First-principles data

## amorphous SiO2 with 1.4 free OH per nm², etch step (*O)3Si(OH) + HF(g) + HF(g) → (*O)2SiF(OH) + *OH + HF(g) (HF breaking the Si-O back bond, with a second HF as the proton's relay), at the Si that starts bonded to O at 1.62, O at 1.63, O at 1.65 and O at 1.66 Å, whose 1.66 Å bond breaks, 1.45 nm² cell
transition-state theory on HSE06-D3(BJ)//r2SCAN+rVV10 with a ωB97M-V cluster correction results
remark: r2SCAN+rVV10 missed its lab check on barriers; a higher saddle may lie on the way; one patch of a glass that a learned potential made; one site of one small amorphous model; the barrier may be largely the molecule's release from another site; the surface is metastable, as it has a lower form
log base 10 of the per-second reaction rate constant of the adsorbed species at 25 °C: -5.9
log base 10 of the per-second reaction rate constant of the adsorbed species at 250 °C: 2.3
log base 10 of the per-second reaction rate constant of the adsorbed species at 600 °C: 6.6